DFT results

compound  case  method  closest H-Ir approach [angstrom]  Bader charge qB of the H impurity [e]  normal expansion relative to the clean grain boundary [angstrom]
H at the Σ11 STGB (boundary plane (113), tilt axis [1-10]) in fcc Ir  interstitial, 1.17 solute atoms per nm²  r2SCAN meta-GGA  1.76  -0.08  0.02